Calculations on the (100) surface of HfGeO4 (space group P-421m) (4.6 Å film) with GGA-PBEsol yield a valence band maximum below the vacuum level of 7.8 eV.
Calculations on a (0 0 1) slab of MgNiO3 (space group Pnma) (film 9.7 angstroms in thickness) with HSE yield a valence band maximum below the vacuum level of 7.2 eV.
With DFT-LDA, we obtain for a (110)-cut slab of InMnI3 (~8 Å thick, indexed on the ordered crystal's axes, outermost I replaced by Br) a valence band maximum below the vacuum level of 5.7 eV.
Calculations on a (0 0 1) slab of InGa2AlO6 (space group C2/c) (film 10.4 angstroms in thickness) with HSE yield a valence band maximum below the vacuum level of 7.7 eV.
With HISS, we obtain for a (0 1 0) slab of CuCdAlS3 (space group Cm) (film 5.7 angstroms in thickness) a valence band maximum below the vacuum level of 6.4 eV.
Calculations on a (0 1 0) slab of SrS2 (space group C2/c) (film 4.5 angstroms in thickness) with optB88-vdW yield a valence band maximum below the vacuum level of 5.0 eV.
With HSE, we obtain for a (11-20) slab of KZnP (space group P-6m2) (film 10.1 angstroms in thickness) a valence band maximum below the vacuum level of 3.9 eV.
Calculations on a (0 1 0) slab of Bi2InO4F (space group C2/m) (film 8.5 angstroms in thickness) with GGA-PBEsol yield a valence band maximum below the vacuum level of 5.5 eV.
With HSEsol, we obtain for a (11-20) slab of Pb2SnSTe2 (space group P-3m1) (film 4.4 angstroms in thickness) a valence band maximum below the vacuum level of 4.9 eV.
Calculations on I-site Cl in a sheet of ZrS2I2 (1 in every 12 substituted) with HSE12 yield a valence band maximum below the vacuum level of 7.0 eV.
With mBEEF, we obtain for a (1 1 0) slab of wurtz-stannite Ag2ZnSiS4 (film 10.0 angstroms in thickness) a valence band maximum below the vacuum level of 5.9 eV.
Calculations on a (0 1 0) slab of YSbS3 (space group P21/m) (film 12.2 angstroms in thickness) with BLYP yield a valence band maximum below the vacuum level of 4.6 eV.
Calculations on a (11-20) slab of MgCd3STe3 (space group R3m) (film 11.2 angstroms in thickness) with r²SCAN yield a valence band maximum below the vacuum level of 5.7 eV.
With r²SCAN, we obtain for a (0 1 0) slab of SrAu2SnSe4 (space group I222) (film 19.7 angstroms in thickness) a valence band maximum below the vacuum level of 5.5 eV.
Calculations on a (0 1 0) slab of Rb2Se5 (space group C2/m) (film 21.2 angstroms in thickness) with HSE12 yield a valence band maximum below the vacuum level of 4.8 eV.
With GGA-PBEsol, we obtain for a (1 0 1) slab of Ca4InSb (space group P4/mmm) (film 8.6 angstroms in thickness) a valence band maximum below the vacuum level of 2.5 eV.
Calculations on the (10-10) surface of InGa3Al2N6 (space group P31m) (14.5 Å film) with DFT-LDA yield a valence band maximum below the vacuum level of 6.2 eV.
Calculations on a two-dimensional structure of Ge6SnTe8 (space group R-3) (2 monolayers) with rev-vdW-DF2 yield a valence band maximum below the vacuum level of 5.2 eV.
Calculations on the (11-20) surface of CsCaSbCl6 (space group P312) (14.0 Å film) with BLYP yield a valence band maximum below the vacuum level of 6.5 eV.
Calculations on a (1 1 0) slab of chalcopyrite MgSnSb2 (film 6.9 angstroms in thickness) with HSE yield a valence band maximum below the vacuum level of 5.2 eV.
With r²SCAN, we obtain for a (0 0 1) slab of GaTaO4 (space group C2/m) (film 6.4 angstroms in thickness) a valence band maximum below the vacuum level of 7.2 eV.
With r²SCAN, we obtain for a neutral S-on-Se antisite in a sheet of Hf3S3Se2Te (36-atom cell) a valence band maximum below the vacuum level of 5.8 eV.
With r2SCAN+rVV10, we obtain for a two-dimensional structure of PbSnSe2 (space group R3m) (1 monolayer) (remark: doubtful) a valence band maximum below the vacuum level of 5.9 eV.
With DFT-LDA, we obtain for a (11-20) slab of InGaTe (space group P3m1) (film 4.2 angstroms in thickness) a valence band maximum below the vacuum level of 4.4 eV.